At the r2SCAN+rVV10 level, one NO molecule in OSG network (SiCOH) of composition Si32C16O48H32 whose bridging units are 25% CH2 (at one cell's bottleneck, in a ring of 7 Si, 1 C and 6 O atoms, centred 2.06 Å from the nearest atom of the undisturbed glass, closest contact O to H 2.13 Å, at the transition state) (remark: the glass is a bond-switching model; the search can miss sites where the gas takes an electron or reacts) shows a harmonic wavenumber ν̃ of the highest-frequency guest mode in a rigid glass matrix of 1990 cm^-1, a 2nd highest guest harmonic frequency in the frozen-host approximation of 280 cm^-1, a rigid-host harmonic frequency ω of guest mode 3 (in descending order of frequency) of 210 cm^-1, a 4th highest harmonic eigenfrequency of the guest with the glass immobilised of 130 cm^-1 and a 5th highest harmonic eigenfrequency of the guest with the glass immobilised of 100 cm^-1.
At the r2SCAN+rVV10 level, one CH4 molecule in hydrogenated silicon nitride glass (SiN:H, H atomic fraction 20%) represented by Si44N62H26 (most favorable site in one cell, center to nearest glass atom 2.72 Å before insertion, shortest contact after insertion 2.21 Å for H–H, no thermal motion) (remark: the glass is a bond-switching model) shows a 13th highest harmonic eigenfrequency of the guest with the glass immobilised of 100 cm^-1.
According to r2SCAN+rVV10, one Ar atom in low-density SiO2 glass (at rest in the lowest-energy site of one cell, centered 3.35 Å from the nearest atom of the pristine glass, shortest contact Ar–O 3.36 Å) (remark: the glass is a bond-switching model) has a harmonic wavenumber ν̃ of the highest-frequency guest mode in a rigid glass matrix of 60 cm^-1.
According to r2SCAN+rVV10, one CH4 molecule in borophosphosilicate glass with three B and two P to 14 Si (modelled as Si28B6P4O75) (at one cell's lowest site, centred 3.03 Å from the nearest atom of the undisturbed glass, closest contact H to O 2.47 Å, at rest) (remark: the glass is a bond-switching model) has a 13th highest harmonic eigenfrequency of the guest with the glass immobilised of 150 cm^-1, a 14th highest harmonic eigenfrequency of the guest with the glass immobilised of 120 cm^-1 and a 15th highest harmonic eigenfrequency of the guest with the glass immobilised of 90 cm^-1.
At the r2SCAN+rVV10 level, one NH3 molecule in organosilicate glass (SiCOH) with two methyl groups to three Si (modelled as Si27C18O45H54) (at one cell's bottleneck, centred 1.9 Å from the nearest atom of the undisturbed glass, closest contact H to H 2.11 Å, at the transition state) (remark: the glass is a bond-switching model; what the saddle joins is unconfirmed; the barrier is only a lower bound for its path; a lower path may be missing) shows a 7th highest harmonic eigenfrequency of the guest with the glass immobilised of 370 cm^-1, a 8th highest harmonic eigenfrequency of the guest with the glass immobilised of 290 cm^-1, a 9th highest harmonic eigenfrequency of the guest with the glass immobilised of 250 cm^-1, a 10th highest harmonic eigenfrequency of the guest with the glass immobilised of 170 cm^-1 and a 11th highest harmonic eigenfrequency of the guest with the glass immobilised of 150 cm^-1.
According to r2SCAN+rVV10, one HF molecule in P-doped amorphous SiO2 (PSG) with eight Si atoms for every P atom (simulation cell Si32P4O74) (at rest in the lowest-energy site of one cell, centered 2.43 Å from the nearest atom of the pristine glass, shortest contact H–O 1.53 Å) (remark: the glass is a bond-switching model) has a harmonic wavenumber ν̃ of the highest-frequency guest mode in a rigid glass matrix of 3210 cm^-1, a 2nd highest guest harmonic frequency in the frozen-host approximation of 840 cm^-1, a rigid-host harmonic frequency ω of guest mode 3 (in descending order of frequency) of 810 cm^-1, a 4th highest harmonic eigenfrequency of the guest with the glass immobilised of 250 cm^-1, a 5th highest harmonic eigenfrequency of the guest with the glass immobilised of 120 cm^-1 and a 6th highest harmonic eigenfrequency of the guest with the glass immobilised of 70 cm^-1.
According to r2SCAN+rVV10, one Ar atom in sp²-hybridized amorphous BN (at the transition state in the bottleneck of one simulation cell, within a ring of 9 B and 9 N, centered 2.13 Å from the nearest atom of the unperturbed glass, shortest contact Ar···N 2.53 Å) (remark: the glass is a bond-switching model; bonds of the glass change) has a harmonic wavenumber ν̃ of the highest-frequency guest mode in a rigid glass matrix of 270 cm^-1 and a 2nd highest guest harmonic frequency in the frozen-host approximation of 140 cm^-1.
According to r2SCAN+rVV10, one Kr atom in a-C:H with 36 at.% H (modeled as C96H54) (TS geometry, diffusion bottleneck of a single cell, 21-atom C ring, center 1.72 Å from the nearest atom of the guest-free host, shortest contact d(Kr–H) = 2.11 Å) (remark: the glass is a bond-switching model) has a harmonic wavenumber ν̃ of the highest-frequency guest mode in a rigid glass matrix of 240 cm^-1 and a 2nd highest guest harmonic frequency in the frozen-host approximation of 130 cm^-1.
At the r2SCAN+rVV10 level, one Cl2 molecule in hydrogenated amorphous silicon carbonitride (a-SiCN:H, 21 at.% H, Si46N32C26H28 cell) (at rest in the lowest-energy site of one cell, centered 1.77 Å from the nearest atom of the pristine glass, shortest contact Cl–H 1.93 Å) (remark: the glass is a bond-switching model; for the intact gas, which may also react with the glass) shows a harmonic wavenumber ν̃ of the highest-frequency guest mode in a rigid glass matrix of 340 cm^-1, a 2nd highest guest harmonic frequency in the frozen-host approximation of 260 cm^-1, a rigid-host harmonic frequency ω of guest mode 3 (in descending order of frequency) of 230 cm^-1, a 4th highest harmonic eigenfrequency of the guest with the glass immobilised of 180 cm^-1, a 5th highest harmonic eigenfrequency of the guest with the glass immobilised of 160 cm^-1 and a 6th highest harmonic eigenfrequency of the guest with the glass immobilised of 130 cm^-1.
At the r2SCAN+rVV10 level, one He atom in amorphous HfO2 network (at rest in the lowest-energy site of one cell, centered 2.31 Å from the nearest atom of the pristine glass, shortest contact He–O 2.39 Å) (remark: a learned potential made the glass) shows a harmonic wavenumber ν̃ of the highest-frequency guest mode in a rigid glass matrix of 440 cm^-1, a 2nd highest guest harmonic frequency in the frozen-host approximation of 230 cm^-1 and a rigid-host harmonic frequency ω of guest mode 3 (in descending order of frequency) of 110 cm^-1.
According to r2SCAN+rVV10, one Kr atom in F-doped silicon oxide (SiOF) with 7 at.% F (amorphous Si36F8O68 model) (at rest in the lowest-energy site of one cell, centered 3.07 Å from the nearest atom of the pristine glass, shortest contact Kr–F 3.13 Å) (remark: the glass is a bond-switching model) has a harmonic wavenumber ν̃ of the highest-frequency guest mode in a rigid glass matrix of 70 cm^-1, a 2nd highest guest harmonic frequency in the frozen-host approximation of 60 cm^-1 and a rigid-host harmonic frequency ω of guest mode 3 (in descending order of frequency) of 30 cm^-1.
According to r2SCAN+rVV10, one H2O molecule in amorphous Si40C44H60 (SiC:H, [H] = 42 at.%) (at one cell's bottleneck, in a ring of 9 Si and 9 C atoms, centred 1.53 Å from the nearest atom of the undisturbed glass, closest contact H to H 1.79 Å, at the transition state) (remark: the glass is a bond-switching model) has a 7th highest harmonic eigenfrequency of the guest with the glass immobilised of 310 cm^-1 and a 8th highest harmonic eigenfrequency of the guest with the glass immobilised of 250 cm^-1.
According to r2SCAN+rVV10, one He atom in amorphous Al2SiO5 network (at rest in the lowest-energy site of one cell, centered 2.63 Å from the nearest atom of the pristine glass, shortest contact He–O 2.65 Å) (remark: a learned potential made the glass) has a harmonic wavenumber ν̃ of the highest-frequency guest mode in a rigid glass matrix of 250 cm^-1, a 2nd highest guest harmonic frequency in the frozen-host approximation of 120 cm^-1 and a rigid-host harmonic frequency ω of guest mode 3 (in descending order of frequency) of 60 cm^-1.
At the r2SCAN+rVV10 level, one HF molecule in H-containing amorphous SiOCN (11 at.% H, simulated as Si40O40N18C10H14) (at rest in the lowest-energy site of one cell, centered 2.18 Å from the nearest atom of the pristine glass, shortest contact H–O 1.50 Å) (remark: the glass is a bond-switching model; for the intact gas, which may also react with the glass) shows a harmonic wavenumber ν̃ of the highest-frequency guest mode in a rigid glass matrix of 2980 cm^-1, a 2nd highest guest harmonic frequency in the frozen-host approximation of 940 cm^-1, a rigid-host harmonic frequency ω of guest mode 3 (in descending order of frequency) of 900 cm^-1, a 4th highest harmonic eigenfrequency of the guest with the glass immobilised of 250 cm^-1, a 5th highest harmonic eigenfrequency of the guest with the glass immobilised of 120 cm^-1 and a 6th highest harmonic eigenfrequency of the guest with the glass immobilised of 60 cm^-1.
According to r2SCAN+rVV10, one CO2 molecule in Si30C10O55H30 model of organosilicate glass (SiCOH) with a methyl-to-silicon ratio of 1:3 (at rest in the lowest-energy site of one cell, centered 2.32 Å from the nearest atom of the pristine glass, shortest contact O–H 2.48 Å) (remark: the glass is a bond-switching model) has a harmonic wavenumber ν̃ of the highest-frequency guest mode in a rigid glass matrix of 2410 cm^-1, a 2nd highest guest harmonic frequency in the frozen-host approximation of 1350 cm^-1, a rigid-host harmonic frequency ω of guest mode 3 (in descending order of frequency) of 630 cm^-1, a 4th highest harmonic eigenfrequency of the guest with the glass immobilised of 630 cm^-1, a 5th highest harmonic eigenfrequency of the guest with the glass immobilised of 150 cm^-1 and a 6th highest harmonic eigenfrequency of the guest with the glass immobilised of 120 cm^-1.